Calculated properties

We ran HSE06-D3(BJ)//r²SCAN+rVV10 on the etch step (*O)3Si(NH2) + HCl(g) → (*O)3SiCl + NH3(g) (HCl replacing NH2) on α-cristobalite SiO2(101) with 4.9 NH2 per nm² (1.63 nm² cell) (remark: r2SCAN+rVV10 missed its lab check on barriers; a higher saddle may lie on the way; a lower path may exist; a proton is already shared or passed in the adsorbed state; the saddle covers only a later part of the step; the surface is metastable, as it has a lower form) and found that its activation barrier (from the adsorbed state) is 1.23 eV.